DFT-LDA predicts that Li2ClF (P4/mmm) has a bulk modulus of 52 GPa.
r²SCAN predicts that B2 ScAg (Pm-3m) has a bulk modulus of 89 GPa.